compound, space group, case, theory, remark, result, measured
L12 CrPt3, -, -, DFT-HSE06, "doubtful: the cells may be in different spin or electronic states, so their differences needn't come from the stated change", density of electronic states g(E) within roughly 0.4 eV on either side of the Fermi level 0.827 states/eV per atom; spin polarisation near the Fermi level 51.50 %; maximum local spin moment 3.480 Bohr magnetons, "ordered moment 2.22 μB (for Cr, 300 K, ordered alloy)"
MgAg6Bi, P-6m2, "In substituting for Mg, 1 in 6", DFT-r2SCAN, -, density of electronic states g(E) within roughly 0.4 eV on either side of the Fermi level 0.310 states/eV per atom, -
Fe2Al3Si, Fd-3m, -, r²SCAN+rVV10, -, density of electronic states g(E) within roughly 0.4 eV on either side of the Fermi level 0.536 states/eV per atom, -
MoCoNi2Si5, I-4m2, -, AM05, -, density of electronic states g(E) within roughly 0.4 eV on either side of the Fermi level 0.456 states/eV per atom, -
In7Sn2, P-31m, -, DFT-r2SCAN, -, density of electronic states g(E) within roughly 0.4 eV on either side of the Fermi level 0.479 states/eV per atom, -
Fe3Co7Pd2, Pmmm, "neutral H interstitial (H_i), 36-site supercell", DFT-HSE06, "doubtful: the cells may be in different spin or electronic states, so their differences needn't come from the stated change", density of electronic states g(E) within roughly 0.4 eV on either side of the Fermi level 0.349 states/eV per atom; spin polarisation near the Fermi level -41.44 %; total magnetic moment per cell 71.44 Bohr magnetons, -
ZrTiPd14, P4/mmm, "neutral Pd vacancy (V_Pd) (site 5 of 5), 32-site supercell", HISS, -, density of electronic states g(E) within roughly 0.4 eV on either side of the Fermi level 0.431 states/eV per atom, -
AlB2-type zirconium diboride, P6/mmm, "Sb dopant on a Zr site (Sb_Zr), 1 of 8 replaced", SOGGA, -, density of electronic states g(E) within roughly 0.4 eV on either side of the Fermi level 0.162 states/eV per atom, -
HfNi2Si2, I4/mmm, "Au dopant on a Hf site (Au_Hf), 1 of 5 replaced", DFT-r2SCAN, -, density of electronic states g(E) within roughly 0.4 eV on either side of the Fermi level 0.500 states/eV per atom, -
Au2Ag2Sn, C2/c, -, HSEsol, -, density of electronic states g(E) within roughly 0.4 eV on either side of the Fermi level 0.232 states/eV per atom, -
beta-molybdenum diboride, R-3m, "In dopant on a Mo site (In_Mo), 25% In doping", DFT-HSE06, -, density of electronic states g(E) within roughly 0.4 eV on either side of the Fermi level 0.224 states/eV per atom, -
Mg2Rh2Al, P4/mbm, "neutral Mg vacancy (V_Mg), 40-site supercell", SOGGA, -, density of electronic states g(E) within roughly 0.4 eV on either side of the Fermi level 0.243 states/eV per atom, -
LaCoGa6, P4/mmm, -, r²SCAN+rVV10, -, density of electronic states g(E) within roughly 0.4 eV on either side of the Fermi level 0.390 states/eV per atom, -
Ag6GaAl, P4/mmm, "neutral Ag-on-Al antisite (Ag_Al), 32-site supercell", DFT-HSE06, -, density of electronic states g(E) within roughly 0.4 eV on either side of the Fermi level 0.238 states/eV per atom, -
Ag8Al, I4/mmm, -, DFT (LDA), -, density of electronic states g(E) within roughly 0.4 eV on either side of the Fermi level 0.288 states/eV per atom, -
Ge2Te3, -, "Al substituting for Ge (4-fold site) in a sheet, 25% Al", MS-PBEl, -, density of electronic states g(E) within roughly 0.4 eV on either side of the Fermi level 0.487 states/eV per atom, -
PtCoNi2B4, Pm, -, DFT-r2SCAN, -, density of electronic states g(E) within roughly 0.4 eV on either side of the Fermi level 0.436 states/eV per atom, -
LaScNiP2, P63mc, -, MS0, "doubtful: the average over energy may be far from the value at the Fermi level itself, and can even change the other way", density of electronic states g(E) within roughly 0.4 eV on either side of the Fermi level 0.192 states/eV per atom, -
La6Ge2AsTe3, P-1, -, DFT-PBEsol, -, density of electronic states g(E) within roughly 0.4 eV on either side of the Fermi level 0.303 states/eV per atom, -
Ni3O4, I41/amd, "N substituting for O, 1 in 16", optPBE-vdW, "doubtful: the run may have ended in a false, metastable or unconverged electronic or spin state", density of electronic states g(E) within roughly 0.4 eV on either side of the Fermi level 0.613 states/eV per atom; total magnetic moment per cell 0.016 Bohr magnetons; maximum local spin moment 0.149 Bohr magnetons, -
Hf3CN2, P4/mmm, "Sn dopant on a Hf site (Sn_Hf) (next to 2 C and 4 N), 1 of 24 replaced", DFT-PBEsol, -, density of electronic states g(E) within roughly 0.4 eV on either side of the Fermi level 0.245 states/eV per atom, -
BaAuZn2Ge, I4mm, "neutral Zn vacancy (V_Zn), 25-site supercell", DFT-r2SCAN, -, density of electronic states g(E) within roughly 0.4 eV on either side of the Fermi level 0.346 states/eV per atom, -
Mn4CrO8, C2/m, "Co substituting for Mn (site 2 of 3), 1 in 8", DFT-r2SCAN, not the ground state, density of electronic states g(E) within roughly 0.4 eV on either side of the Fermi level 0.120 states/eV per atom; spin polarisation near the Fermi level -5.89 %; total magnetic moment per cell 33.77 Bohr magnetons; maximum local spin moment 4.206 Bohr magnetons, -
La2Ir4ZnGe3, P-4m2, -, optB88-vdW, -, density of electronic states g(E) within roughly 0.4 eV on either side of the Fermi level 0.538 states/eV per atom, -
CaLa2Si2, P4/mbm, -, DFT-HSE06, -, density of electronic states g(E) within roughly 0.4 eV on either side of the Fermi level 0.328 states/eV per atom, -
Fe3CoPtNi3, Fmmm, -, HSEsol, -, density of electronic states g(E) within roughly 0.4 eV on either side of the Fermi level 0.257 states/eV per atom; spin polarisation near the Fermi level -30.11 %; maximum local spin moment 3.368 Bohr magnetons, -
V9Mo2, C2/m, "Zr substituting for V (site 3 of 5), 3.7% Zr", DFT-r2SCAN, -, density of electronic states g(E) within roughly 0.4 eV on either side of the Fermi level 1.283 states/eV per atom, -
SrLa3Zn2, P4/mmm, "Cu substituting for Zn, 1 in 8", HSEsol, "doubtful: the cells may be in different spin or electronic states, so their differences needn't come from the stated change", density of electronic states g(E) within roughly 0.4 eV on either side of the Fermi level 0.875 states/eV per atom, -
Sr2MnPt3Si4, C222, "Pd substituting for Pt (4-fold site), 1 in 9", DFT-HSE06, -, density of electronic states g(E) within roughly 0.4 eV on either side of the Fermi level 0.347 states/eV per atom; spin polarisation near the Fermi level 5.54 %; total magnetic moment per cell 11.49 Bohr magnetons; maximum local spin moment 4.159 Bohr magnetons, -
alpha-iron disilicide, -, "Na dopant on a Fe site (Na_Fe), 12.5% Na doping", MS-B86bl, -, density of electronic states g(E) within roughly 0.4 eV on either side of the Fermi level 0.287 states/eV per atom; spin polarisation near the Fermi level 43.60 %; total magnetic moment per cell 2.931 Bohr magnetons; maximum local spin moment 0.751 Bohr magnetons, -
WC-type ruthenium monoboride, -, -, WC, -, density of electronic states g(E) within roughly 0.4 eV on either side of the Fermi level 0.304 states/eV per atom, -
Ba3Sc2TaO9, P-3m1, -, r²SCAN+SOC, -, density of electronic states g(E) within roughly 0.4 eV on either side of the Fermi level 0.550 states/eV per atom, -